HSE06 + Boltzmann transport with a constant mean free path gives Zr2PbC MAX phase (r²SCAN geometry) (remark: the same calculation in r2SCAN missed its lab check; so anisotropic that a polycrystal's value can lie far from the mean) a Hall carrier concentration n_H at 295 K (from the magnitude of the mean R_H) of 2.25 ×10²² cm⁻³ and a ratio of Hall mobility to mean free path (in nm) at 295 K of 1.97 cm²/(V s).
r²SCAN predicts that InGaZnO4 (R3m) containing 1.4×10²¹ cm⁻³ of Ge_Ga defects (11.1% of Ga sites) (crystal with separate Ga and Zn layers, neutral dopants in a periodic supercell, undoped r2SCAN lattice parameters, without SOC) (remark: the same calculation in HSE06 missed its lab check) has a m_opt,∥c (undoped host, RBA, matched electron concentration) of 0.519 m_0 and an optical effective mass perpendicular to the c axis (undoped host, rigid bands, same electron concentration) of 0.444 m_0.
PBEsol predicts that Bi4 cluster on Ta(110) (unreacted adsorbed state) (remark: the same calculation in r2SCAN+rVV10 missed its lab check) has an energy of the heaped or upright form less the flat-lying form of 4.94 eV.
B2GP-PLYP-D3(BJ)//ωB97X-D3(BJ) gives the gas-phase dissociative ionization e⁻ + FeCpH(CO) → FeCpH⁺ (rearranged) + CO + 2 e⁻ (remark: not checked against measurements) an E_th (thermochemical, 0 K) of 8.62 eV.
ωB97M-V//r2SCAN+rVV10 predicts that the reaction Ru(tmm)(CO)3 → Ru(tmm)(CO)2* + CO (Ru(tmm)(CO)3 = tricarbonyl(trimethylenemethane)ruthenium) at a full inhibitor layer of methanesulfonic acid (bound by MeSO3H + OH* → CH3SO3* + H2O; 3.4 per nm²) on amorphous SiO2 with 4.1 OH per nm² (1.45 nm² cell) (remark: not checked against measurements; one patch of a glass that a learned potential made; the slab has a lower form) has a reaction energy to the adsorbed products, relative to the separated reactants of 1.06 eV and an E(separated products) − E(separated reactants) of 1.35 eV.
HSE06 ΔSCF on r2SCAN geometries predicts that N incorporated on the O sublattice (N_O) in zirconium(IV) silicate in I41/amd (charge -1, atom: O with 1 Si at 1.64 Å and 2 Zr at 2.08 to 2.32 Å, 2.5 Å from the defect) (remark: such values missed their lab check) has an O 1s core-level shift relative to the perfect crystal of -0.66 eV.
LAK on r2SCAN geometries gives an In atom (neighbours O at 2.07, 2.12, 2.15 and 2.28 Å; H at 1.89 Å; nearest metal Ga at 3.14 Å; 1.89 Å from the defect) at interstitial H (charge -1; as H on metal; nearest metals In at 1.9 Å, In at 2.0 Å, Ga at 3.2 Å, Ga at 3.3 Å and Ga at 3.4 Å) in amorphous InGaZnO4 (remark: such values missed their lab check, which had only other elements; a learned potential made the glass; usually not the lowest form at this charge; includes a lasting rearrangement of the glass; the sign means little, as η is near 1) a C_Q(¹¹⁵In) of -169 MHz and an EFG asymmetry parameter η of 0.95.
HSE06 predicts that Na on Mo's site in 3R-MoS2 in R3m has a minimum Na–S interatomic distance in charge state 0 of 2.57 Å, a magnitude of the Na displacement from its lattice site for defect charge 0 of 0.06 Å, a minimum Na–S interatomic distance in charge state -1 of 2.57 Å, a magnitude of the Na displacement from its lattice site for defect charge -1 of 0.03 Å, a minimum Na–S interatomic distance in charge state -2 of 2.56 Å and a magnitude of the Na displacement from its lattice site for defect charge -2 of 0.04 Å.
HSE06 ΔSCF on r2SCAN geometries gives an O atom (neighbours Ga at 1.87 Å (which has 4 O), Zn at 2.00 Å (5 O), Zn at 2.00 Å (3 O), Ga at 2.33 Å (5 O); H at 2.22 Å; 2.22 Å from the defect) at an O vacancy holding one H (charge -1; as H on metal; the missing O was bonded to 2 Ga and 1 Zn; nearest metals Ga at 1.3 Å, Ga at 2.0 Å, Zn at 2.1 Å, Ga at 3.1 Å and Ga at 3.3 Å) in amorphous gallium zinc oxide with an atomic Ga:Zn ratio of 2:1 (remark: not checked against measurements; a learned potential made the glass; metals trap two of the electrons, and in HSE06 such forms are almost never as stable as charge +1; without the cell's charged background, about 0.2 eV higher per unit of positive charge) an O 1s chemical shift in binding energy, referenced to the average of all O sites in the defect-free film of -0.43 eV.
r²SCAN predicts that an extra Ca atom in amorphous fluorosilicate glass (SiOF) with 7% F (in the 0 charge state, mean over the most stable site of each cell) (remark: this method missed its lab check; the glass is a bond-switching model) has a separation of the calcium atom from its closest neighbor of 2.13 Å.
r2SCAN with HSE06 band edges predicts that S incorporated on the O sublattice (S_O) in o-hafnium dioxide in Pca21 (substitutional site 4a, first coordination shell 3 × Hf and 1 × O, average site-to-neighbour distance 2.21 Å) (remark: an unsure finite-size correction; the host's gap may be too narrow) has a (4+/2+) level relative to the valence band maximum of 1.20 eV and a (4+/2+) level's depth below the conduction band minimum of 4.88 eV.
r²SCAN gives the N-O pair (N_Si–O_i) in c-elemental silicon (charge 0, C1 symmetry, local vibrational mode: the 4th highest of 4) an isotopic shift in harmonic frequency when the defect's ¹⁶O is replaced by ¹⁸O of -3.5 cm⁻¹ and a harmonic wavenumber shift Δν for ¹⁵N-for-¹⁴N substitution at the defect's nitrogen atom of -1.3 cm⁻¹.
DD-RSH-CAM predicts that Nb on Ge's site in GeSi3 in P-4m2 (an ordered alloy) (remark: this method missed its lab check) has a highest stable charge state of 1 e and a lowest stable charge state of -1 e.
r²SCAN gives the O-vacancy pair (O_C–V_C) in 4H-carborundum (4H stacking, Q = +2 e, at C positions with 4-fold (1.89 Å) and 4-fold (1.88–1.90 Å) Si coordination) (remark: the vacancy's electrons may be shared out unevenly) a Bader charge on a single Si atom at 1.5 Å from the defect centre of 1.15 e, a Bader charge on a single Si atom at 2.0 Å from the defect centre of 2.81 e, a Si Bader charge (mean of 2 atoms, 2.5 Å from defect centre) of 2.23 e, a C Bader charge (mean of 2 atoms, 2.6 Å from defect centre) of -2.73 e, a C Bader charge (mean of 2 atoms, 2.7 Å from defect centre) of -2.64 e and a Si Bader charge (mean of 2 atoms, 3.0 Å from defect centre) of 2.80 e.
PBE0-D3(BJ)//ωB97X-D3(BJ) gives SeI(g) + e⁻ → Se(g) + I⁻(g) (remark: not checked against measurements) an E_th (thermochemical, 0 K) of -0.84 eV.
ωB97M-V//ωB97X-D3(BJ) predicts that the CHFI + Br channel of gas-phase CHFBrI dissociation (remark: not checked against measurements) has a D_0 of 2.70 eV.
LDA predicts that strontium- and germanium-codoped wurtzite GaN, with 25% and 25% of cation sites occupied, respectively (fully relaxed, single Ga24Sr12Ge12N48 SQS, single domain) (remark: the same calculation in r2SCAN+rVV10 missed its lab check; the gap is narrow, which makes responses unsure) has a piezoelectric strain constant d33 of 6.0 pm/V, a piezoelectric strain constant d31 of -2.6 pm/V, a piezoelectric strain constant d15 of -3.8 pm/V and a clamped-film piezoelectric coefficient d33,f along c of 3.98 pm/V.
r2SCAN+rVV10//rev-vdW-DF2 predicts that Ir(MeCp) adsorbed on Ir(111) precovered with 5.0 O per nm² (slab cell with a surface area of 1.61 nm²) (remark: the same calculation in rev-vdW-DF2 missed its lab check on clean surfaces; the clean surface's cell may differ in width) has a coverage-induced change in adsorption energy from the clean surface (positive if weaker) of 0.10 eV.
optB88-vdW//rev-vdW-DF2 predicts that OH/PtSi(011), Si-terminated, axes b < a < c (remark: the same calculation in rev-vdW-DF2 missed its lab check) has a formation energy relative to H2O(g) and H2(g) of -1.52 eV.
r²SCAN gives the H interstitial (H_i) in hafnium(IV) silicate in I41/amd (net magnetization 0 μB (q = +1), 1 μB (q = 0)) (remark: one charge is never the lowest (negative U); such energies were too low in their lab check) an optical ionization energy (vertical) for electron detrapping from charge 0 of 5.21 eV and a vertical optical emission energy, defect to valence band, charge 0 before capture of 0.78 eV.
ωB97M-V//ωB97X-D3(BJ) predicts that gaseous NbI2 (name: niobium diiodide) (remark: not checked against measurements) has a vertical ionization energy of 8.03 eV, an adiabatic ionisation potential (AIP) of 7.73 eV and an AEA of 2.04 eV.
r2SCAN + T-matrix and Boltzmann transport gives a substitutional Li impurity (Li_C) in carbon in Fd-3m (neutral defect with 3 unpaired electrons) (remark: this method missed its lab check; leaves out scattering by the defect's spin or reorientation; rough, as an atom is too loosely held to be harmonic) a lattice thermal conductivity κ_L (300 K, 1e17 defects/cm³) of 2300 W/(m·K), a k_L (300 K, defect conc. 1e18 cm⁻³) of 2150 W/(m·K), a κ_L at room temperature with 1 × 10¹⁹ defects/cm³ of 1550 W/(m·K), a lattice thermal conductivity at room temperature for a defect concentration of 1 × 10²⁰ cm⁻³ of 546 W/(m·K) and a κ_ph (T = 300 K, n_def = 1 × 10²¹ cm⁻³) of 111 W/(m·K).
LAK + Boltzmann transport with a constant relaxation time predicts that calcium cobalt silicide (CaCoSi) in P4/nmm (r²SCAN geometry) (remark: the same calculation in r2SCAN missed its lab check on Hall coefficients for a constant mean free path; without dispersion, so weakly bound layers or chains may lie too far apart) has an ordinary R_H (B ∥ a, B → 0, 295 K) of 2.55 ×10⁻¹⁰ m³/C, an initial slope dρ_H/dB of the ordinary Hall resistivity at 295 K for B ∥ c (negative if electron-like) of 2.59 ×10⁻¹⁰ m³/C and a directional mean of the ordinary Hall coefficient for ω_cτ ≪ 1 at 295 K (R_H < 0 for electrons) of 2.56 ×10⁻¹⁰ m³/C.
PBEsol predicts that monoclinic P21/c ZrO2 with 12.5% cation-site Sm doping and 3.12% of O sites vacant for charge compensation (stress-free, Zr28Sm4O62 SQS supercell, one configuration) has a one third of the trace of the static dielectric tensor at fixed strain of 20.7, a minimum principal value of the static relative permittivity tensor at fixed strain of 17.7, an intermediate principal static dielectric constant at constant strain of 21.3 and a largest principal low-frequency dielectric constant, clamped (fixed strain) of 23.1.
binary-encounter-Bethe (BEB) theory on Hartree-Fock orbitals with an ωB97M-V threshold gives gaseous Hf(NMe2)2 (name: bis(dimethylamido)hafnium) (remark: not checked against measurements; Hartree-Fock's electronic state may differ from DFT's) a total electron impact ionisation cross-section at 8 eV of 1.29 Å², a total electron impact ionisation cross-section at 10 eV of 2.54 Å², a total electron impact ionisation cross-section at 12 eV of 3.93 Å², a total electron impact ionisation cross-section at 15 eV of 5.98 Å², a total electron impact ionisation cross-section at 20 eV of 10.1 Å² and a total electron impact ionisation cross-section at 30 eV of 15.9 Å².
ωB97M-V/SMD//B3LYP-D4 gives the aqueous reaction of NH3 with Si(NH2)2F–NHSiH3 (a molecular model of silicon nitride) to cleave the Si–N linkage (associative pathway, 3 additional explicit waters, etchant concentration 1 mol/L) (remark: this method missed its lab check; the change with temperature is unreliable; probably overstates the barrier, as another protonated group would leave first; ωB97M-V's Si-N barriers are far below those from measured etch rates) a free energy of activation ΔG_act (80 °C, max. rise from reactants or any prior minimum) of 92.0 kJ/mol and a log10 of the Eyring rate constant per bond (s⁻¹) at 80 °C and 1 M etchant of -0.7.
CCSD(T)//ωB97X-D3(BJ) predicts that gaseous GeHBr (name: bromogermylene) has a vertical ionization energy of 9.50 eV.
scalar-relativistic MP2 gives a two-atom system of uncharged He and Nb in free space (lowest electronic state found, head-on collision, vs. center-of-mass energy) (remark: not checked against measurements) a classical turning point at 1000 eV of 0.2591 Å and a classical turning point at 3000 eV of 0.1461 Å.
r2SCAN ΔSCF gives amorphous gallium zinc oxide with an atomic Ga:Zn ratio of 5:1 (quenched, defect-free, sample ID 1) (remark: such values missed their lab check; a learned potential made the glass) a shift of the average ΔBE (O 1s − Ga 2p) from its value in crystalline β-Ga2O3 of -0.13 eV and a Δ[E_B(O 1s) − E_B(Zn 2p)] (mean binding energies, relative to crystalline ZnO) of -0.04 eV.
r2SCAN+rVV10//rev-vdW-DF2 gives *CH3N → *CH3 + *N on C54-TiSi2(111) (Si-terminated) (remark: not checked against measurements) an energy change of the surface reaction, each species adsorbed on its own of -0.46 eV.
r2SCAN + T-matrix and Boltzmann transport predicts that Cr incorporated on the Ga sublattice (Cr_Ga) in zinc blende gallium monoarsenide in F-43m (charge state -1, 4 unpaired electrons, free-carrier scattering neglected, defect concentration 1 × 10²⁰ cm⁻³) (remark: this method missed its lab check on dopants that give free carriers; leaves out scattering by the defect's spin or reorientation; rough, as its electronic state depends on the k-points; sensitive to a small gap between the defect's levels) has a lattice thermal conductivity at room temperature with defect scattering from the mass difference only of 41.2 W/(m·K).
r²SCAN gives cleavage through a sheet of Ag on Cu sites in the (111) plane of copper in Fm-3m (1 Ag per 4 primitive in-plane unit cells (planar density 4.52 × 10¹⁴ cm⁻²), electrically neutral cell, fracture plane between layers 2.06 Å apart, Ag inside the crystal before fracture) a partial charge on silver from Bader analysis of -0.17 e, a minimum Ag-Cu distance of 2.527 Å and an elongation along the sheet normal of 0.16 Å.